Task: estimate the r2SCAN+rVV10 result for a freestanding (1̄11)-oriented monoclinic HfO₂ (P21/c) thin film with a thickness of 6 cation layers (2 substitutional La (Hf site, second cation layer) and 1 V_O per 44 Å² supercell, clean slab) (remark: not checked against measurements).
Answer: mean effective coordination number (ECoN) of La 7.3, average La bond length 2.447 Å, mean Bader charge q_B of lanthanum 2.12 e, minimum La–La separation 3.33 Å, closest La-to-O-vacancy distance 4.10 Å and mean change of the bond vectors well away from the dopants 0.09 Å